r²SCAN gives Sr6CaHf(BO3)6 (space group R-3) an average Sr Bader charge of 1.66 e, an average Ca Bader charge of 1.63 e, an average Hf Bader charge of 2.73 e, an average B Bader charge of 2.40 e and an average O Bader charge of -1.59 e.